Compound, Symmetry, System, Functional, Remark, Result
"Si(100)-2×1:H, with a single H on every dimer atom", -, "reaction Hf(MeCp)2Me(OMe) → Hf(MeCp)2(OMe)* + Me* (opening one of the surface's Si-Si bonds; Hf(MeCp)2Me(OMe) = methoxo(methyl)bis(methylcyclopentadienyl)hafnium), 1.18 nm² surface unit cell, gas-phase pressure of 10 Pa", transition-state theory on rev-vdW-DF2//r²SCAN+rVV10, "this method missed its lab check on sticking probabilities; from a constrained structure, not a true saddle; with estimated vibrations", decadic logarithm of the rate coefficient in s⁻¹ for reaction out of the adsorbed state at 250 °C 0.2
bare Cu(111), -, "reaction HfCpCl3 → Hf(C5H5)Cl2* + Cl* (HfCpCl3 = trichloro(cyclopentadienyl)hafnium), 0.88 nm² cell, gas at 10 Pa", transition-state theory on optB88-vdW//r²SCAN+rVV10, "r2SCAN+rVV10 missed its lab check on sticking probabilities; the product can fall back, so it assumes a further step that takes 1 s", "log10 of the site-normalized net reaction rate in s⁻¹ at 150 °C, with competing channels neglected -4.8; log10 of the site-normalized net reaction rate in s⁻¹ at 250 °C, with competing channels neglected -6.5; log10 of the site-normalized net reaction rate in s⁻¹ at 350 °C, with competing channels neglected -7.6; log10 of the site-normalized net reaction rate in s⁻¹ at 450 °C, with competing channels neglected -8.4"
a-HfO2 with an OH site density of 6.7 sites/nm², -, "reaction O-[C4H12NSi]* + Hf(MeCp)2Me2 → O-Hf(MeCp)2Me* + [C4H12NSi]Me (Hf(MeCp)2Me2 = dimethylbis(methylcyclopentadienyl)hafnium) at a full inhibitor layer of bis(dimethylamino)dimethylsilane (bound by SiMe2(NMe2)2 + H* → SiC4H12N* + C2H7N; 1.7 per nm²), supercell area of 1.19 nm²", HSE06-D3(BJ)//r²SCAN+rVV10, "not checked against measurements; from a constrained structure, not a true saddle; one patch of a glass that a learned potential made; other bonds change too", saddle-point energy relative to the isolated reactants 3.00 eV
antiperovskite CInLa3, -, r²SCAN geometry, LAK + Boltzmann transport with a constant mean free path, the same calculation in r2SCAN missed its lab check, low-field Hall coefficient R0 at T = 295 K 7.51 ×10⁻¹⁰ m³/C
[Zr(H2O)8]⁴⁺ in aqueous solution, -, tetragonal antiprism in the singlet state, B3LYP-D4/C-PCM with 12 explicit outer waters, -, average Zr–OH₂ bond length 2.227 angstrom; mean number of solute–H···OH₂ hydrogen bonds to the outer waters 14.7; ⟨nHB⟩ accepted from outer-shell waters 0.3
gaseous Ir(CO)(PF3), -, name: carbonyl(trifluorophosphine)iridium, ωB97M-V//ωB97X-D3(BJ), -, positive-ion energy change on relaxing from the neutral's geometry -0.60 eV; change in anion energy upon geometry optimization from the neutral structure -0.86 eV
"amorphous multicomponent oxide with In, Ga and Zn cations in a mole ratio of 3:1:1", -, "Ga atom (with a share of the trapped electrons; neighbours O at 1.92, 1.94 and 2.04 Å; nearest metal In at 2.76 Å; 1.43 Å from the defect) at an O vacancy holding one H (charge -1; as H on metal; the missing O was bonded to 3 In and 1 Ga; nearest metals Ga at 1.4 Å, In at 2.0 Å, In at 2.5 Å, In at 3.6 Å and Ga at 3.9 Å)", LAK on r²SCAN geometries, "such values missed their lab check; a learned potential made the glass; metals trap two of the electrons, and in HSE06 such forms are almost never as stable as charge +1; the sign means little, as η is near 1", ⁷¹Ga quadrupolar coupling constant C_Q 24.6 MHz; EFG asymmetry parameter η 0.93
C2H5* + O* -> CH3CH* + OH* on Rh (111), -, -, optB88-vdW//rev-vdW-DF2, the same calculation in rev-vdW-DF2 missed its lab check, activation barrier with respect to the separately adsorbed reactants 1.42 eV
a-SiO2 with an OH site density of 4.1 sites/nm², -, "(cyclopentadienyl)tris(dimethylamido)hafnium adsorbed on a full inhibitor layer of acetic acid (bound by AcOH + OH* → C2H3O2* + H2O; 3.4 per nm²), less one molecule per cell,, supercell area of 1.45 nm²", transition-state theory on HSE06-D3(BJ)//r²SCAN+rVV10, not checked against measurements; one patch of a glass that a learned potential made; the slab has a lower form; with estimated vibrations, Arrhenius parameter Ea of molecular desorption at 250 °C 0.85 eV; log10(k_des/s⁻¹) for molecular desorption at 150 °C 8.9; log10(k_des/s⁻¹) for molecular desorption at 250 °C 10.9; log10(k_des/s⁻¹) for molecular desorption at 350 °C 12.2
fluorite-type CoSi2, Fm-3m, "Zn migration by the vacancy mechanism, path: the lowest for long-range travel, on Co's site, paired with a vacancy of Co", RPBE, not checked against measurements, "migration energy 2.64 eV; migration volume (positive if pressure raises the barrier) 6.9 Å³; lowest slope of migration energy vs. tensile biaxial strain in the (001) plane among hop orientations -104 meV/%; biaxial strain sensitivity of the activation energy for migration, (001) plane, tension positive, signed maximum over orientations -1 meV/%; lowest (signed) strain coefficient of the migration energy among orientations, under uniaxial tension along [100] -51 meV/%; maximum strain derivative of the migration barrier over orientations, uniaxial stress along [100] (tensile strain positive) 13 meV/%"
tetragonal CuInPt2, #123, -, r²SCAN + Boltzmann transport, this method missed its lab check, "ρph along the a axis at 673 K 20.4 μΩ·cm; electrical resistivity due to phonon scattering at 673 K, current along c 12.1 μΩ·cm; directionally averaged electron-phonon resistivity at 673 K 16.6 μΩ·cm"
isolated Se⁰–Tl⁰ atom pair, -, "lowest-lying state found, measured from the free-atom dissociation limit", scalar-relativistic Hartree-Fock, "not checked against measurements; lacks spin-orbit coupling, which matters here", V(r = 1.1 Å) 149.5 eV; V(r = 1.2 Å) 95.96 eV; V(r = 1.3 Å) 62.35 eV; V(r = 1.4 Å) 40.69 eV; V(r = 1.5 Å) 26.43 eV; V(r = 1.6 Å) 16.90 eV